DFT results

Task: estimate the r2SCAN ΔSCF on r2SCAN+rVV10 geometries result for an O atom (in C13H17HfO4; bonded to C and O; one of 2 alike) of the adsorbed product of the step O-Hf(MeCp)2(OMe)* + O3 → O-Hf(MeCp)(OMe)(MeCpO3)* (earlier: Hf(MeCp)2Me(OMe) binds at O-H and loses Me as CH4) on α-cristobalite SiO2(101) with 4.9 single silanols per nm² (coverage 0.61 per nm²) (remark: not checked against measurements; the product may have lower forms; less sure, as electrons probably drifted into a level that the hole pulls down).
Answer: ΔEB(O 1s) relative to O-bound O in O₃ gas -2.78 eV and core-hole relaxation part of ΔEB(O 1s) w.r.t. O bound to a neighbouring O in gas-phase O₃ -1.89 eV

Q: What does r2SCAN ΔSCF give for an O atom (neighbours Zn at 1.85 Å (which has 4 O), Zn at 1.86 Å (4 O), In at 2.02 Å (6 O); 3.45 Å from the defect) at an O vacancy (charge +2; the missing O was bonded to 4 Zn; nearest metals Zn at 2.4 Å, Zn at 2.5 Å, Zn at 2.6 Å, Zn at 2.6 Å and Zn at 3.3 Å) in amorphous In-Zn-O with In:Zn = 1:3 (remark: not checked against measurements; a learned potential made the glass; includes a lasting rearrangement of the glass; without the cell's charged background, about 0.2 eV higher per unit of positive charge)?
A: The O 1s XPS binding energy shift vs. the mean over O atoms in the defect-free film is -0.57 eV.

Q: What does PBEsol ΔSCF on r2SCAN+rVV10 geometries give for an O atom (bonded to F and 2 Al of the surface) of reacted atomic O (turned into FO (with F from the slab, on Al)) on Al₂O₃(0001) (α phase, fluorinated, bridging F: 15.3 nm⁻²) (coverage 0.73 per nm²) (remark: not checked against measurements; other products may be lower; less sure, as electrons probably drifted into a level that the hole pulls down)?
A: The ΔEB(O 1s) relative to O bound to 2 H in H₂O(g) is 0.49 eV.

Q: What does r2SCAN ΔSCF on r2SCAN+rVV10 geometries give for an O atom (bonded to Mo) of intact adsorbed MoO2Cl2 on hydroxylated monoclinic HfO2(-111), with 2.3 terminal OH and 2.3 bridging OH per nm² (coverage 0.76 per nm²) (remark: not checked against measurements)?
A: The O 1s binding energy minus that of O bonded to Mo in gaseous MoO₂Cl₂ is -2.44 eV, the O 1s XPS shift due to initial-state effects, relative to Mo-bound O in MoO₂Cl₂ vapor is -0.87 eV and the O 1s core-level shift minus its initial-state part, relative to O bonded to Mo in gas-phase MoO₂Cl₂ is -1.57 eV.

Task: estimate the LAK ΔSCF on r2SCAN geometries result for an O atom (neighbours Zn at 1.95 Å (which has 4 O), Zn at 1.96 Å (3 O), Zn at 2.05 Å (3 O), In at 2.13 Å (5 O); 3.35 Å from the defect) at an O vacancy (charge 0; the missing O was bonded to 1 In and 2 Zn; nearest metals Zn at 1.6 Å, In at 1.8 Å, Zn at 2.1 Å, Zn at 3.8 Å and In at 4.0 Å) in a-InGaZnO₄ at a low density of 5.24 g/cm³ (remark: not checked against measurements; a learned potential made the glass).
Answer: O 1s XPS binding energy shift vs. the mean over O atoms in the defect-free film 0.09 eV

Q: What does PBEsol ΔSCF on HSE06 geometries give for an O atom (bonded to 4 Hf at 2.15 to 2.24 Å; 5.1 Å into the amorphous HfO2 from the interface) in a stack of a-HfO₂/a-In₂O₃ stack (remark: atoms' shifts narrowly missed their lab check; one small model of the interface; includes this model's interface dipole)?
A: The O 1s CLS vs. mean BE inside a-In₂O₃ is 0.26 eV, the initial-state component of the oxygen 1s chemical shift from the mean peak position inside the amorphous In₂O₃ is -0.15 eV and the O 1s binding-energy shift due to final-state effects (reference: average line inside the amorphous In₂O₃ film) is 0.41 eV.

Task: estimate the HSE06 ΔSCF on r2SCAN+rVV10 geometries result for an O atom (in ClMoO2; bonded to Mo) of the adsorbed product of the step MoO2Cl2 → MoO2Cl* + Cl* on bare (010)-oriented β-Ga₂O₃ surface (coverage 0.73 per nm²) (remark: not checked against measurements; the surface is metastable, as it has a lower form; the product may have lower forms; less sure, as electrons probably drifted into a level that the hole pulls down).
Answer: O 1s binding energy minus that of O bonded to Mo in gaseous MoO₂Cl₂ -0.90 eV

Task: estimate the PBEsol ΔSCF on HSE06 geometries result for an O atom (bonded to 2 Si at 1.61 to 1.64 Å with an angle of 149°; 2.0 Å from the defect's centre; 0.3 Å into the amorphous SiO2 from the interface) at a regular Si-Si bond with added 2 H (charge 0; 1.3 Å into the Si from the interface) in a stack of crystalline Si(001) with a nitrided SiO₂ overlayer (remark: atoms' shifts narrowly missed their lab check; one small model of the interface).
Answer: O 1s BE shift vs. the same atom without the defect 0.16 eV, O 1s chemical shift due to initial-state effects, relative to the same atom in the defect-free system 0.02 eV and final-state (screening) contribution to the O 1s binding energy shift relative to the same atom in the defect-free structure 0.14 eV